DFT results

At the r2SCAN level, substitutional C on the P site at the In-core 90° Shockley partial in indium monophosphide [F-43m] (Burgers vector 1/6⟨112⟩, line along ⟨110⟩, glide plane (111), core structure: glide set, with the double-period reconstruction, one defect per 16.7 Å of line) shows a shortest interatomic distance from C in the bulk crystal (charge state -1) of 2.22 Å and a Lowdin charge of C, bulk defect in charge state -1 of -0.84 e.
According to RPBE//r2SCAN+rVV10, the reaction FeCl* + 2 F* → Fe vacancy + FeF2Cl(g) at a top Fe atom (originally bonded to 5 F) on FeF3(01-12) at its fivefold site (A = 1.33 nm² per surface cell) (remark: not checked against measurements; a state may be metastable) has a desorption energy of the volatile etch product of 2.01 eV.
According to r2SCAN+rVV10 on rescaled r2SCAN geometries, bromine diffusing interstitially in tantalum(III) nitride [P-62m] (resting state: Br_N + kicked-out N) (remark: not checked against measurements; the small cell strains the interstitial, raising its energy; the small cell strains the saddle, raising its energy; a lower path may have been missed) has a classical energy barrier to three-dimensional migration (no ZPE) of 4.93 eV and a ZPE-corrected 3D migration barrier (ZPE from r2SCAN) of 4.92 eV.
According to RPBE on rescaled rev-vdW-DF2 geometries, outward fluorine transport at the (10-11)-oriented ruthenium surface (fluorine at 1.5 atoms per nm², moving from its lowest energy minimum at depths of 2.15 to 4.3 Å to its lowest at depths up to 2.15 Å) (remark: not checked against measurements; metastable, as a structure with a displaced host atom lies lower; the saddle leads to a state with a displaced host atom) has an overall ΔE‡ (no ZPE correction) of 0.56 eV.
At the PBEsol on rescaled r2SCAN geometries level, a freestanding 1.14 nm (110) film of tungsten silicide [I4/mmm] (5-atomic-layer slab, ordered Cl adsorption on the top side at a coverage of 5.6 × 10¹⁴ atoms/cm²) (remark: this method missed its lab check on elements' work functions) shows an average work function of the top and bottom surfaces of 5.08 eV.
At the r2SCAN level, Zr at the Σ3 (112)[1-10] symmetric tilt grain boundary in fcc Rh (most stable site, one solute atom per 0.71 nm²) shows a solute-to-nearest-Rh distance for the Zr solute of 2.62 Å, a Bader charge of the Zr solute of 1.77 e and a Voronoi volume V_V of solute Zr of 16.0 Å³.
At the harmonic transition-state theory on r2SCAN+rVV10//rev-vdW-DF2 level, the reaction Al(C2H5)(MeCp)* → Al(MeCp)* + C2H5* on Al-terminated D023-ZrAl3(110) (remark: the same calculation in rev-vdW-DF2 missed its lab check on barriers) shows a log₁₀ of the forward rate constant k_f (s⁻¹) at 200 °C of 12.1, a log₁₀ of the forward rate constant k_f (s⁻¹) at 300 °C of 12.2, a log₁₀ of the forward rate constant k_f (s⁻¹) at 400 °C of 12.2 and a base-10 logarithm of the per-site reverse rate constant in s⁻¹ at 300 °C and unit coverages of 10.2.
At the r2SCAN level, an O vacancy with 2 neighboring O replaced by 2 N, near the a-Al2O3/a-InGa3Zn2O8 interface (depth in a-InGa3Zn2O8 = 0.3 Å, relative to interface 1) (remark: one site in one model; a metastable level in HSE06; involves a charge at which two N have bonded as N2 or its anion; the defect moves or rebonds away from this site; includes a wider rearrangement of the stack; an unsure charge correction; the same calculation in HSE06 missed its lab check) shows an ε(+6/+5) − E_VBM, a-InGa3Zn2O8 of 1.10 eV.
At the ωB97M-V/SMD//B3LYP-D4 level, the aqueous cleavage of the Ge-O bond of Ge(OH)F2-OSiH3 (a cluster model of SiGe's oxide) by H2O2 (keeping its O-O bond) (3 further explicit waters, etchant at 1 mol/L, associative path) (remark: this method missed its lab check; no saddle was found, so a constrained structure stands in for it) shows a relative electronic energy of TS1 (Ge–O bond forming, separated reactants = 0) of -34.2 kJ mol⁻¹.
According to optB88-vdW//rev-vdW-DF2, SiH2I2 adsorbed on Ni-terminated δ-Ni2Si(100) (axes b < a < c) precovered with 22.9 Ni per nm² (lateral cell area: 1.05 nm²) (remark: the same calculation in rev-vdW-DF2 missed its lab check on clean surfaces; it may split as it lands) has a surface binding energy of the adsorbate, E_b (negative if bound) of -1.60 eV.
At the RPBE//r2SCAN+rVV10 level, the ligand transfer F* + Al(CH3)3 → CH3* + AlF(CH3)2, which hands CH3 to a top La atom (originally bonded to 9 F; already with 2 CH3 in place of as many F) on (0001) surface of LaF3 (A = 1.33 nm² per surface cell) (remark: not checked against measurements; the ligand ends on another atom) shows an energy of the separated products relative to the separated reactants of 1.00 eV and a desorption energy (E_des) of the gas-phase product of 0.04 eV.
At the r2SCAN ΔSCF level, a Zn atom (with a share of the trapped electrons; neighbours O at 2.00, 2.01 and 2.03 Å; nearest metal Zn at 2.61 Å; 1.9 Å from the defect) at an O vacancy (charge 0; the missing O was bonded to 4 Zn; nearest metals Zn at 1.6 Å, Zn at 1.9 Å, Zn at 1.9 Å, Zn at 3.0 Å and In at 3.6 Å) in amorphous indium gallium zinc oxide with an atomic ratio of In:Ga:Zn = 1:1:4 (remark: not checked against measurements; a learned potential made the glass) shows an E_B(Zn 2p) − ⟨E_B(Zn 2p, defect-free film)⟩ of 0.00 eV.
According to HISS, the complex formed by silicon-site hafnium and silicon-site magnesium in beta-trisilicon tetranitride [P6_3/m] (net spin moment: 1 μB for charge -1, 0 μB for charge -2) (remark: from an extrapolated curve; such barriers missed their lab check, and real ones can be far lower) has a classical thermal barrier for hole capture from the 1D configuration-coordinate model, starting charge state -2 of 0.45 eV.
According to HISS, the complex formed by tin on a lattice site and nitrogen at an interstitial site in diamond cubic elemental silicon [Fd-3m] (overall spin moment 1 μB when the defect charge is 0, 0 μB when it is -1, metastable arrangement when it is 0) has a mass-weighted lattice relaxation ΔQ between the 0 and -1 charge states of 2.47 amu^½ Å and a largest atom displacement on changing charge state, 0/-1 of 0.33 Å.
At the PBEsol on HSE06 geometries level, the complex formed by aluminum-site germanium and a nitrogen vacancy in w-aluminium nitride (charge -1, spin 1/2, about Cs symmetry, nucleus: Ge with 3 N at 1.98 to 2.01 Å, part of the defect, 2.86 Å from the atom with the most spin) (remark: this charge is never the stable one; the isotropic part lacks core polarization) shows a ⁷³Ge isotropic HF parameter a of 27.3 MHz and an anisotropic ⁷³Ge hyperfine coupling constant b (A∥ = a + 2b) of -3.03 MHz.
At the HSE06 level, V_O near the interface of SiO2 on Si0.75Ge0.25(110), Si0.75Ge0.25 lattice-matched in plane to Si (at a depth of 3.5 Å in amorphous SiO2 from interface 1, 2-fold coordinated by Si) (remark: one site in one model; shallow levels aren't counted) shows an equilibrium defect charge state across the full band gap of Si0.75Ge0.25 of 0.00 e.